Calculated properties

When a two-dimensional crystal of In2Te2S is calculated with HSEsol, the calculated band gap Eg is 0.00 eV.
When Cd2Sn2S3Te (Pmmm) (2 GPa) is calculated with GGA-PBE, the cell volume per atom is 24.0 A^3/atom.
When WMn2P12 (C2/c) is calculated with GGA-PBE, the highest spin magnetic moment among all atomic sites is 0.000 μ_B.
We ran GGA-PBE on a two-dimensional crystal of MnBiSbSe4 and found that its average nearest-neighbour interatomic distance is 2.785 angstrom, its thickness between the outermost atoms is 10.05 angstrom, its unit-cell edge length a is 4.052 angstrom and its average first-shell bond length around the Se site is 2.835 angstrom.
When Pb3Si3N8 (Pm) is calculated with PET-MAD-S 1.6 (machine-learned potential), the cell volume per atom is 13.9 A^3/atom.
We ran GGA-PBE on ordered EuS0.5Te0.5 (P4/mmm) (ε_[001] = -2%, uniaxial) and found that its calculated band gap Eg is 0.00 eV.
We ran DFT-LDA on HfNb2CN2 (P3m1) (-1.5% (0001) biaxial strain) and found that its cell volume per atom is 10.7 A^3/atom.
When ordered Hg0.5Zn0.5Al3 (P4/mmm) is calculated with PBE+D3(BJ), the D(E) averaged from about 0.2 eV below to about 0.2 eV above EF is 0.368 states/eV per atom.
We ran r2SCAN meta-GGA on YSc4InN6 (C2/m) (+0.8% (001) biaxial strain) and found that its unit-cell edge length a is 5.672 angstrom, its lattice parameter b is 9.903 angstrom, its lattice constant c is 5.608 angstrom, its mass density is 5.230 g/cc, its average nearest-neighbour interatomic distance is 2.251 angstrom and its minimum distance from Y to its nearest neighbors is 2.316 angstrom.
When AgCu3Ni2Sn2 (Amm2) (biaxially strained by +3% in the (010) plane, cell otherwise fixed) is calculated with r2SCAN meta-GGA, the D(E) averaged from about 0.2 eV below to about 0.2 eV above EF is 0.466 states/eV per atom.
When In8NAs4Sb3 (P3m1) is calculated with DFT-LDA, the D(E) averaged from about 0.4 eV below to about 0.4 eV above EF is 0.119 states/eV per atom.
We ran PET-OMat-S (machine-learned potential) on NiCoB (Fmmm) and found that its G_Hill is 110.6 GPa, its isotropic Young's modulus in the Voigt–Reuss–Hill (VRH) scheme is 290.7 GPa, its Poisson's ratio from the Hill-averaged bulk and shear moduli is 0.314, its aggregate compressional wave velocity VP is 7.042 km s⁻¹, its S-wave velocity of the polycrystalline material is 3.668 km s⁻¹ and its Debye characteristic temperature from elastic data is 595.4 K.
We ran PET-OMAD-S (machine-learned potential) on ordered MgTe0.25Se0.75 (P-43m) and found that its G_Hill is 10.90 GPa, its isotropic Young's modulus in the Voigt–Reuss–Hill (VRH) scheme is 30.11 GPa, its second-order elastic constant C11 is 50.36 GPa, its second-order elastic constant C12 is 38.19 GPa, its second-order elastic constant C44 is 16.09 GPa and its Poisson's ratio from the Hill-averaged bulk and shear moduli is 0.381.
We ran SCAN on Cd7SeSTe5 (Cm) (remark: doubtful: it includes the strain energy of another functional's geometry) and found that its E_form is -0.54 eV/atom.
We ran PET-MAD-S 1.6 (machine-learned potential) on PdPtSn8 (C222) (+3% uniaxial strain along [100]) and found that its cell volume per atom is 24.4 A^3/atom.
We ran PET-OMat-S (machine-learned potential) on CuBiF4 (R-3m) (at 10 GPa) and found that its cell volume per atom is 13.0 A^3/atom.
When Cr2CN (P4/mmm) is calculated with LDA (VWN), the magnetic moment per atom is 0.00 μB per atom.
When TiMoSe4 (P-6m2) (-1.5% uniaxial strain along [0001]) is calculated with PBE+D3(BJ), the cell volume per atom is 20.1 A^3/atom.
We ran GGA-PBE on a sheet of WSSe (-1.5% biaxial strain in its plane) (remark: doubtful) and found that its electron affinity (EA) is 3.98 eV.
We ran GGA-PBE on copper and found that its D(E) averaged from about 0.2 eV below to about 0.2 eV above EF is 0.307 states/eV per atom, its mean Fermi velocity ⟨vF⟩ is 10.77 10⁵ m/s, its G_Hill is 51.71 GPa, its isotropic Young's modulus in the Voigt–Reuss–Hill (VRH) scheme is 138.4 GPa, its second-order elastic constant C11 is 178.2 GPa and its second-order elastic constant C12 is 124.5 GPa. When it is measured, the shear modulus is 45 GPa (approximate), the Young's modulus is 117 GPa (hard temper), the C11 is 168.4 GPa (cubic, single crystal, 298 K) and the C12 is 121.4 GPa (cubic, single crystal, 298 K).
We ran GGA-PBEsol on MgTiNi2Bi2 (R3m) (-2% (0001) biaxial strain) and found that its unit-cell edge length a is 4.207 angstrom, its lattice constant c is 21.50 angstrom, its mass density is 9.186 g/cc, its average nearest-neighbour interatomic distance is 2.581 angstrom, its minimum distance from Mg to its nearest neighbors is 2.624 angstrom and its longest Mg–X distance (X = first-shell neighbor) is 3.032 angstrom.
We ran DFT-LDA on Al2NP (P3m1) (at 15 GPa) and found that its unit-cell edge length a is 3.310 angstrom, its lattice constant c is 5.584 angstrom, its mass density is 3.100 g/cc, its average nearest-neighbour interatomic distance is 1.957 angstrom, its minimum distance from P to its nearest neighbors is 2.176 angstrom and its longest P–X distance (X = first-shell neighbor) is 2.264 angstrom.
When Fe5Co4Pd (P4/mmm) (+1% biaxial strain in the (001) plane) is calculated with EAM (force field) (remark: doubtful: it relaxed to a cell whose proportions differ from the given one's by over 8%), the cell volume per atom is 11.7 A^3/atom.
We ran RPBE on ordered Ge0.25Si0.75O2 (Cmmm) and found that its cell volume per atom is 8.7 A^3/atom.
When Hf2TiSiO8 (I-4m2) (+2.4% [110] uniaxial strain, lateral dimensions fixed) is calculated with HSE03, the calculated band gap Eg is 5.21 eV.
We ran GGA-PBE on LaZrGa2Pb2 (Amm2) and found that its E_form is -0.32 eV/atom.
When MgCd3Zn2S6 (P3m1) is calculated with GGA-PBEsol, the unit-cell edge length a is 3.978 angstrom, the lattice constant c is 19.71 angstrom, the mass density is 4.209 g/cc and the average nearest-neighbour interatomic distance is 2.410 angstrom.
When ordered Sn0.25Si0.75C (P-43m) (ε_[111] = -1%, uniaxial) is calculated with PET-MAD-S 1.6 (machine-learned potential), the lowest zone-center optical phonon frequency (negative if imaginary) is 232.2 1/cm.
When CoAl (R-3m) (-1.5% uniaxial strain along [11-20]) is calculated with GGA-PBE, the D(E) averaged from about 0.2 eV below to about 0.2 eV above EF is 0.877 states/eV per atom, the mean Fermi velocity ⟨vF⟩ is 3.500 10⁵ m/s, the spin polarization around the Fermi energy is -29.34 % and the highest spin magnetic moment among all atomic sites is 0.676 μ_B.
We ran GGA-PBEsol on MgBe2N2 (P-3m1) and found that its calculated minimum direct energy gap is 5.056 eV.
When HMnO2 (Pmn21) is calculated with DFT-LDA (remark: not the ground state), the highest spin magnetic moment among all atomic sites is 3.626 μ_B.
When WMoS3Te (P3m1) (-4.5% (0001) biaxial strain) is calculated with PBE+D3(BJ), the cell volume per atom is 17.4 A^3/atom.